Computed values

DFT (PBEsol) run on trigonal HgZn5S4Se2 (space group P3m1) (remark: without LO-TO splitting) finished: maximum zone-center phonon frequency (no LO-TO splitting) = 332 1/cm
MACE-MPA-0 (machine-learned potential) run on trigonal Ga4NP2Sb (space group P3m1), under uniaxial strain of +2% in the [1-100] direction, other dimensions fixed (remark: without LO-TO splitting) finished: maximum zone-center phonon frequency (no LO-TO splitting) = 484 1/cm
HISS run on Mn2N (space group P63/mmc), at 2 GPa (remark: without LO-TO splitting) finished: maximum zone-center phonon frequency (no LO-TO splitting) = 667 1/cm
r2SCAN meta-GGA run on orthorhombic Y2RuPtZn (space group Imm2) (remark: without LO-TO splitting) finished: maximum zone-center phonon frequency (no LO-TO splitting) = 223 1/cm